Computed values

| Compound | Symmetry | Case | Method | Result |
|---|---|---|---|---|
| tetragonal Ca2MgHgAs4 | I-4m2 | - | mBEEF | density of states within about 0.2 eV of the Fermi energy 0.115 states/eV per atom |
| rhombohedral YRu2NiGa4 | R-3m | - | r2SCAN | density of states within about 0.2 eV of the Fermi energy 0.495 states/eV per atom; arithmetic mean of the Voigt and Reuss shear moduli 56.78 GPa; E_VRH 148.7 GPa; elastic constant C11 251.2 GPa; elastic constant C12 113.3 GPa; elastic constant C13 81.45 GPa |
| orthorhombic ZrNiSi3 | Cmmm | pressure: 6 GPa | HISS+SOC | density of states within about 0.2 eV of the Fermi energy 0.156 states/eV per atom |
| tetragonal Hf5Mn4Co | P4/mmm | constrained to the Hf5Ru4Co lattice | PBEsol | density of states within about 0.2 eV of the Fermi energy 0.988 states/eV per atom; electron spin polarization in an energy window around E_F -64.24 %; maximum atom-resolved spin moment 1.084 μB |
| tetragonal W3CoNi4 | P4/mmm | constrained to the Fe3CoNi4 lattice | OFR2 | density of states within about 0.2 eV of the Fermi energy 0.931 states/eV per atom; electron spin polarization in an energy window around E_F -33.05 %; maximum atom-resolved spin moment 1.593 μB |
| SrMg4Ge3 | P4/mmm | - | PBEsol | density of states within about 0.2 eV of the Fermi energy 0.197 states/eV per atom |
| tetragonal Pt5GaAs | P4/mmm | - | PBEsol | density of states within about 0.2 eV of the Fermi energy 0.164 states/eV per atom |
| Ni2AgIn4 | R-3m | - | HISS | density of states within about 0.2 eV of the Fermi energy 0.333 states/eV per atom |
| orthorhombic Ru3PtNi2 | Cmmm | - | WC | density of states within about 0.2 eV of the Fermi energy 1.621 states/eV per atom |
| tetragonal HfTiRhAg3 | P4mm | - | BLYP | density of states within about 0.2 eV of the Fermi energy 0.863 states/eV per atom; maximum atom-resolved spin moment 0.000 μB |
| hexagonal Mn4NiC2As | P-6m2 | - | mBEEF | density of states within about 0.2 eV of the Fermi energy 0.532 states/eV per atom; electron spin polarization in an energy window around E_F -48.01 %; maximum atom-resolved spin moment 2.659 μB |
| tetragonal Tl5AuO2Se | P4/mmm | - | r2SCAN | density of states within about 0.2 eV of the Fermi energy 0.167 states/eV per atom |